HSE06 hybrid DFT run on diamond cubic Si [Fd-3m], Pd on Si's site next to interstitial H, net spin 0 μB at charge +1 and 1 μB at charge 0 (remark: such energies were too low in their lab check) finished: vertical optical emission energy, conduction band to defect, charge +1 before capture = 0.59 eV, vertical optical transition energy for electron ionization at q = 0 = 0.83 eV, vertical emission energy for recombination of a valence band hole with the defect in charge state 0 = 0.31 eV, vertical excitation energy from the VBM to the defect level, initial charge state +1 = 0.55 eV
r2SCAN meta-GGA run on wurtzite aluminum nitride, Ge_N center, spin magnetic moments of 1 and 0 μB in charge states 0 and -1, respectively (remark: such energies were too low in their lab check) finished: vertical optical emission energy, conduction band to defect, charge 0 before capture = 1.77 eV, vertical optical transition energy for electron ionization at q = -1 = 3.14 eV, vertical emission energy for recombination of a valence band hole with the defect in charge state -1 = 1.77 eV, vertical excitation energy from the VBM to the defect level, initial charge state 0 = 3.14 eV
HSE06 hybrid DFT run on baddeleyite-type hafnium oxide, Bi_Hf center, spin magnetic moments of 0 and 1 μB in charge states +1 and 0, respectively (remark: one charge is never the lowest (negative U); such energies were too low in their lab check) finished: vertical optical emission energy, conduction band to defect, charge +1 before capture = 2.43 eV, vertical optical transition energy for electron ionization at q = 0 = 4.64 eV
DD-r²SCAN run on beta-gallium oxide [C2/m, #12], As_O center, O site with 3 Ga ligands, mean bond length 1.87 Å, net spin moment 1 μB when the charge is +2 and 0 μB when it is +1, metastable geometry at charge +2 (remark: one charge is never the lowest (negative U); such values missed their lab check) finished: vertical optical emission energy, conduction band to defect, charge +2 before capture = 2.35 eV, vertical optical transition energy for electron ionization at q = +1 = 4.76 eV
r2SCAN meta-GGA run on β-silicon nitride, Ge_N center, N site with 3 Si ligands, mean bond length 1.73 Å, net spin moment 0 μB when the charge is +3 and 1 μB when it is +2, metastable geometry at charge +3 (remark: one charge is never the lowest (negative U); one charge would lose its carrier to a band; such energies were too low in their lab check) finished: vertical optical emission energy, conduction band to defect, charge +3 before capture = 3.78 eV, vertical excitation energy from the VBM to the defect level, initial charge state +3 = 1.21 eV
HISS run on hexagonal lanthanum oxide, Zn_La center, spin magnetic moments of 1 and 0 μB in charge states 0 and -1, respectively (remark: the same atoms are lower as another defect; the host also self-traps holes; such values missed their lab check) finished: vertical emission energy for recombination of a valence band hole with the defect in charge state -1 = 0.19 eV, vertical excitation energy from the VBM to the defect level, initial charge state 0 = 2.58 eV
HISS run on diamond-cubic Ge [Fd-3m], Se on Ge's site, net spin 0 μB at charge +2 and 1 μB at charge +1 (remark: such values missed their lab check) finished: vertical optical emission energy, conduction band to defect, charge +2 before capture = 0.53 eV, vertical optical transition energy for electron ionization at q = +1 = 0.58 eV, vertical emission energy for recombination of a valence band hole with the defect in charge state +1 = 0.48 eV, vertical excitation energy from the VBM to the defect level, initial charge state +2 = 0.54 eV
HSE06 hybrid DFT run on monoclinic InGaZnO4 (IGZO) [P2/m, #10], O_i center, ordered cations, spin moment of 1 μB in the +1 charge state and 0 μB in the 0 charge state (remark: such energies were too low in their lab check) finished: vertical optical emission energy, conduction band to defect, charge +1 before capture = 0.76 eV, vertical excitation energy from the VBM to the defect level, initial charge state +1 = 2.26 eV
HSE06 hybrid DFT run on wurtzite gallium nitride, Sr_Ga center, spin magnetic moments of 1 and 0 μB in charge states 0 and -1, respectively (remark: such energies were too low in their lab check) finished: vertical optical emission energy, conduction band to defect, charge 0 before capture = 1.80 eV, vertical optical transition energy for electron ionization at q = -1 = 3.00 eV, vertical emission energy for recombination of a valence band hole with the defect in charge state -1 = 0.21 eV, vertical excitation energy from the VBM to the defect level, initial charge state 0 = 1.42 eV
r2SCAN meta-GGA run on zinc-blende SiGe [F-43m], interstitial Mn, an ordered alloy, net spin 5 μB at charge +2 and 4 μB at charge +1 (remark: such energies were too low in their lab check) finished: vertical optical emission energy, conduction band to defect, charge +2 before capture = 0.66 eV, vertical excitation energy from the VBM to the defect level, initial charge state +2 = 0.12 eV
DD-r²SCAN run on 4H-silicon carbide, nearest-neighbor Mg_Si–V_C pair, C_h–Si_k site pair, total magnetization 0 μ_B (q = 0) and 1 μ_B (q = -1) (remark: such values missed their lab check) finished: vertical optical emission energy, conduction band to defect, charge 0 before capture = 0.71 eV, vertical optical transition energy for electron ionization at q = -1 = 1.65 eV, vertical emission energy for recombination of a valence band hole with the defect in charge state -1 = 1.85 eV, vertical excitation energy from the VBM to the defect level, initial charge state 0 = 2.80 eV
HISS run on alpha-quartz silica, Au_Si center, spin magnetic moments of 2 and 1 μB in charge states +1 and 0, respectively (remark: such values missed their lab check) finished: vertical optical emission energy, conduction band to defect, charge +1 before capture = 6.58 eV, vertical optical transition energy for electron ionization at q = 0 = 8.80 eV, vertical emission energy for recombination of a valence band hole with the defect in charge state 0 = 0.17 eV, vertical excitation energy from the VBM to the defect level, initial charge state +1 = 2.40 eV
HISS run on HfZrO4 [Pc], vacancy of Zr, net spin 1 μB at charge -1 and 0 μB at charge -2 (remark: the host also self-traps holes; such values missed their lab check) finished: vertical emission energy for recombination of a valence band hole with the defect in charge state -2 = 0.73 eV, vertical excitation energy from the VBM to the defect level, initial charge state -1 = 4.09 eV
DD-r²SCAN run on alpha-alumina, P_O center, spin magnetic moments of 1 and 0 μB in charge states 0 and -1, respectively (remark: such values missed their lab check) finished: vertical optical emission energy, conduction band to defect, charge 0 before capture = 3.40 eV, vertical optical transition energy for electron ionization at q = -1 = 5.87 eV, vertical emission energy for recombination of a valence band hole with the defect in charge state -1 = 4.28 eV, vertical excitation energy from the VBM to the defect level, initial charge state 0 = 6.75 eV
HSE06 hybrid DFT run on MgO [Fm-3m], P on O's site, net spin 1 μB at charge +2 and 2 μB at charge +1 (remark: one charge is never the lowest (negative U); a lower electronic state was found; such energies were too low in their lab check) finished: vertical optical emission energy, conduction band to defect, charge +2 before capture = 1.47 eV, vertical excitation energy from the VBM to the defect level, initial charge state +2 = 5.07 eV
DD-r²SCAN run on wurtzite zinc oxide [P63mc, #186], Li_Zn center, spin magnetic moments of 1 and 0 μB in charge states 0 and -1, respectively (remark: this level is far from its measurements; such values missed their lab check) finished: vertical optical emission energy, conduction band to defect, charge 0 before capture = 1.51 eV, vertical excitation energy from the VBM to the defect level, initial charge state 0 = 1.84 eV
r2SCAN meta-GGA run on baddeleyite (zirconia), S_O center, O site with 3 Zr ligands, mean bond length 2.09 Å, net spin moment 0 μB when the charge is +6 and 1 μB when it is +5, metastable geometry at charge +5 (remark: it has rearranged away from the named sites; one charge is never the lowest (negative U); an unsure charge correction; the host also self-traps holes; such energies were too low in their lab check) finished: vertical emission energy for recombination of a valence band hole with the defect in charge state +5 = 2.42 eV
HSE06 hybrid DFT run on cubic gallium phosphide, O_P center, spin magnetic moments of 1 and 0 μB in charge states 0 and -1, respectively (remark: such energies were too low in their lab check) finished: vertical optical emission energy, conduction band to defect, charge 0 before capture = 0.32 eV, vertical optical transition energy for electron ionization at q = -1 = 1.81 eV, vertical emission energy for recombination of a valence band hole with the defect in charge state -1 = 0.45 eV, vertical excitation energy from the VBM to the defect level, initial charge state 0 = 1.94 eV